Simulation summary

Sc₂RuNi in P4/mmm; SevenNet-0 (machine-learned potential); Hill shear modulus: 21.60 GPa; Young's modulus E in the Hill approximation: 61.18 GPa; elastic constant C11: 161.4 GPa; elastic constant C12: 90.21 GPa; elastic constant C13: 107.0 GPa; elastic constant C33: 169.1 GPa